Task: estimate the BEEF-vdW result for an aluminum dopant on an indium site (Al_In) in Pd₄In₃ (R3̄) (1 out of 12).
Answer: density of states within about 0.4 eV of the Fermi level 0.368 states/eV per atom

Task: estimate the r2SCAN+rVV10 result for FeIr₂Rh(100) surface (I4/mmm) (film 3.8 angstroms in thickness).
Answer: density of states within about 0.2 eV of the Fermi level 1.192 states/eV per atom, spin polarisation near the Fermi level -19.55 % and largest spin moment on one atom 3.351 μB